1. surface-bound PF<sub>3</sub> on the (110) facet of molybdenum, 1.12 nm² cell: rev-vdW-DF2 electron work function at a surface coverage of 6.2 nm⁻² 5.70 eV, average net Bader charge on each adsorbate at 6.2 nm^-2 -0.33 e